Simulation summary

Calculations on MoCl5 adsorbed on a full inhibitor layer of acetone (bound by acetone → C3H5O* + ½ H2; 3.4 per nm²), less one molecule per cell, on TiN (100), bare (lateral cell area: 1.78 nm²) with transition-state theory on rev-vdW-DF2//r2SCAN+rVV10 (remark: not checked against measurements; with estimated vibrations) yield an Arrhenius E_des for intact molecular desorption at 400 °C of 3.36 eV, a log10(k_des/s⁻¹) for molecular desorption at 250 °C of -13.1, a log10(k_des/s⁻¹) for molecular desorption at 400 °C of -5.9 and a log10(k_des/s⁻¹) for molecular desorption at 550 °C of -1.3. Calculations on tetrakis(dimethylamido)hafnium adsorbed on a full inhibitor layer of pinacolborane (bound by HBpin + H* → BC6H12O2* + H2; 3.3 per nm²), less one molecule per cell, on amorphous HfO2 with 6.7 OH/nm² (lateral cell area: 1.19 nm²) with transition-state theory on HSE06-D3(BJ)//r2SCAN+rVV10 (remark: not checked against measurements; one patch of a glass that a learned potential made; with estimated vibrations) yield an Arrhenius E_des for intact molecular desorption at 250 °C of 0.87 eV, a log10(k_des/s⁻¹) for molecular desorption at 150 °C of 8.7, a log10(k_des/s⁻¹) for molecular desorption at 250 °C of 10.7 and a log10(k_des/s⁻¹) for molecular desorption at 350 °C of 12.0. With transition-state theory on optB88-vdW//r2SCAN+rVV10, we obtain for Mo(C6H6)2 adsorbed on a full inhibitor layer of aniline (bound by aniline → C6H6N* + ½ H2; 2.7 per nm²) on clean W(110) surface (lateral cell area: 1.48 nm²) (remark: not checked against measurements; a structure isn't fully relaxed; with estimated vibrations) an Arrhenius E_des for intact molecular desorption at 250 °C of 0.78 eV, a log10(k_des/s⁻¹) for molecular desorption at 150 °C of 7.1, a log10(k_des/s⁻¹) for molecular desorption at 250 °C of 8.9 and a log10(k_des/s⁻¹) for molecular desorption at 350 °C of 10.1. Calculations on Mo(CO)6 adsorbed on a full inhibitor layer of N,N-dimethylaniline (bound by PhNMe2 → C8H10N* + ½ H2; 2.0 per nm²) on clean Mo(110) surface (lateral cell area: 1.54 nm²) with transition-state theory on optB88-vdW//r2SCAN+rVV10 (remark: not checked against measurements; with estimated vibrations) yield an Arrhenius E_des for intact molecular desorption at 250 °C of 0.59 eV, a log10(k_des/s⁻¹) for molecular desorption at 150 °C of 9.3, a log10(k_des/s⁻¹) for molecular desorption at 250 °C of 10.7 and a log10(k_des/s⁻¹) for molecular desorption at 350 °C of 11.6. With transition-state theory on rev-vdW-DF2//r2SCAN+rVV10, we obtain for H2O adsorbed on a full inhibitor layer of butanoic acid (bound by nPrCOOH + OH* → C4H7O2* + H2O; 3.4 per nm²) on amorphous SiO2 with 4.1 OH/nm² (lateral cell area: 1.45 nm²) (remark: r2SCAN+rVV10 missed its lab check on layers' densities and losses; one patch of a glass that a learned potential made; the slab has a lower form) an Arrhenius E_des for intact molecular desorption at 250 °C of 0.35 eV, a log10(k_des/s⁻¹) for molecular desorption at 150 °C of 11.9 and a log10(k_des/s⁻¹) for molecular desorption at 250 °C of 12.7. With transition-state theory on rev-vdW-DF2//r2SCAN+rVV10, we obtain for MoF6 adsorbed on θ-phase TaN(0001) capped by one monolayer of NH in the next N positions (lateral cell area: 0.89 nm²) (remark: not checked against measurements; includes a rearrangement of the surface; its electronic state is in doubt) an Arrhenius E_des for intact molecular desorption at 250 °C of 0.87 eV, a log10(k_des/s⁻¹) for molecular desorption at 150 °C of 6.2, a log10(k_des/s⁻¹) for molecular desorption at 250 °C of 8.2, a log10(k_des/s⁻¹) for molecular desorption at 350 °C of 9.5 and a log10(k_des/s⁻¹) for molecular desorption at 450 °C of 10.4. With transition-state theory on optB88-vdW//r2SCAN+rVV10, we obtain for bis(acetylacetonato)dioxomolybdenum adsorbed on clean Ru(0001) surface (lateral cell area: 1.57 nm²) (remark: not checked against measurements; a bond of the adsorbed molecule is much longer than in the gas) an Arrhenius E_des for intact molecular desorption at 250 °C of 3.15 eV, a log10(k_des/s⁻¹) for molecular desorption at 150 °C of -15.5, a log10(k_des/s⁻¹) for molecular desorption at 250 °C of -8.3, a log10(k_des/s⁻¹) for molecular desorption at 350 °C of -3.4 and a log10(k_des/s⁻¹) for molecular desorption at 450 °C of 0.0. With transition-state theory on HSE06-D3(BJ)//r2SCAN+rVV10, we obtain for MoF6 adsorbed on Si0.5Ge0.5(100) with OH on each dimer's Si and H on its Ge, on alternate sides of the row (lateral cell area: 1.22 nm²) (remark: not checked against measurements; an electron probably moves on adsorption; its electronic state is in doubt; one random arrangement of the alloy) an Arrhenius E_des for intact molecular desorption at 250 °C of 0.99 eV, a log10(k_des/s⁻¹) for molecular desorption at 150 °C of 3.8, a log10(k_des/s⁻¹) for molecular desorption at 250 °C of 6.1, a log10(k_des/s⁻¹) for molecular desorption at 350 °C of 7.7 and a log10(k_des/s⁻¹) for molecular desorption at 450 °C of 8.7. Calculations on bis(acetylacetonato)dioxomolybdenum adsorbed on a full inhibitor layer of (dimethylamino)trimethylsilane (bound by SiMe3(NMe2) + H* → SiC3H9* + C2H7N; 2.7 per nm²), less one molecule per cell, on amorphous Al2O3 with 7.2 OH per nm² (1.11 nm² cell) with transition-state theory on optB88-vdW//r2SCAN+rVV10 (remark: not checked against measurements; crowded by its periodic images; one patch of a glass that a learned potential made; the slab has a lower form; with estimated vibrations) yield an Arrhenius E_des for intact molecular desorption at 250 °C of 1.78 eV, a log10(k_des/s⁻¹) for molecular desorption at 150 °C of -0.5, a log10(k_des/s⁻¹) for molecular desorption at 250 °C of 3.6 and a log10(k_des/s⁻¹) for molecular desorption at 350 °C of 6.3.